hybrid DFT (HSE06) gives the (001) surface of InGa2AlO6 [C2/c] (10.4 Å film) an electron affinity of 4.46 eV.
DFT (LDA) gives the Ru2Cr (100) surface [#62] (5.1 Å thick film) (remark: doubtful: it includes the strain energy of another functional's geometry) a surface energy of 3.46 J/m2.
revTPSS predicts that Zr6CN5 [#12] (remark: doubtful: it includes the strain energy of another functional's geometry) has a formation energy of -1.76 eV/atom.
DFT (LDA) predicts that the (100) surface of Ir3Pt [I4/mmm] (7.7 Å film) (remark: doubtful: it includes the strain energy of another functional's geometry) has a surface energy of 3.16 J/m2.
DFT (r2SCAN) gives the CoZrGe (010) surface [#62] (3.9 Å thick film) a mean distance to the nearest neighbour of 2.370 Å, a distance between the film's outermost nuclei of 2.622 Å and a shortest distance between two atoms of 2.360 Å.
hybrid DFT (HSE06) predicts that Si-site As (site 5 of 5) in ordered Ge2.5Si2.5C [#1] (substituted fraction x = 1/10) has a density of states within about 0.4 eV of the Fermi level of 0.141 states/eV per atom.
PET-OMat-S (machine-learned potential) gives the Al2CuAg2 (010) surface [#44] (5.6 Å thick film) a surface energy of 1.08 J/m2.
GW (G₀W₀@r2SCAN) gives the neutral N self-interstitial in Ga4NPAs2 [#115] (cell size N_atoms = 32) a theoretical widest gap near the Fermi level of 0.733 eV and a theoretical gap between filled and empty levels of 0.733 eV.
DFT (PBEsol) gives L12 Cu3Pd a density of states within about 0.4 eV of the Fermi level of 0.397 states/eV per atom.
DFT (PBEsol) predicts that the CuAuY2Si2 (11-20) surface [#187] (8.3 Å thick film) (remark: doubtful) has a density of states within about 0.2 eV of the Fermi level of 0.387 states/eV per atom.
DFT (LDA) gives a neutral Mg vacancy (13-fold site) in RhZrMg2 [#99] (pure-element reservoirs, 32-atom supercell) (remark: doubtful: it includes the strain energy of another functional's geometry) a formation energy of 1.96 eV.
LAK predicts that PdPtGe2 [#31] has a density of states within about 0.4 eV of the Fermi level of 0.260 states/eV per atom.
DFT (r2SCAN) predicts that Pt2InGa3 [Pn-3m] has a volume of 18.7 Å³/atom.
TASK predicts that the GaSiO3 (11-20) surface [#162] (7.0 Å thick film) has a theoretical smallest direct gap of 4.876 eV.
DFT (PBEsol) gives a neutral Mg vacancy (site 2 of 2) in SnPbMg2S4 [#10] (pure-element reservoirs, 32-atom supercell) a formation energy of 2.90 eV.
DFT (r2SCAN) gives the Au3V (110) surface [#129] (6.6 Å thick film) (remark: doubtful) a density of states within about 0.2 eV of the Fermi level of 0.485 states/eV per atom, a spin polarisation near the Fermi level of 3.35 % and a largest spin moment on one atom of 2.159 μB.